Computed values

TlNbO4 (P2/c) by vdW-DF2 -> calculated minimum direct band gap 1.862 eV
SnWS$_{2}$Se$_{2}$ (P$\bar{6}$m2) by DFT-HSE06 -> calculated minimum direct band gap 1.503 eV, directionally averaged hole effective mass (harmonic mean) 0.819 mₑ
YInOSe$_{2}$ (P4/nmm) by HISS+SOC -> calculated minimum direct band gap 2.102 eV
2H-SiGe, -2.4% biaxial strain in the (0001) plane by DFT-PBEsol -> calculated minimum direct band gap 0.827 eV
KNaAu$_{2}$Te$_{2}$ (Amm2), on the lattice of KNaAu2Se2 by DFT-HSE06 -> calculated minimum direct band gap 2.592 eV
strontium metasilicate (Pm$\bar{3}$m), -2.4% uniaxial strain along [110] by RS-DDH -> calculated minimum direct band gap 6.218 eV
MgMoN$_{2}$ (P6$_{3}$/mmc), +1% uniaxial strain along [0001] by DFT-HSE06 -> calculated minimum direct band gap 2.484 eV, elastic strain energy 1.603 meV/atom, σ$_{uniaxial}$ (tensile > 0) 5.412 GPa
CsKAg$_{2}$Te$_{2}$ (P$\bar{3}$m1), on the lattice of CsKNa2Te2 by TM -> calculated minimum direct band gap 0.815 eV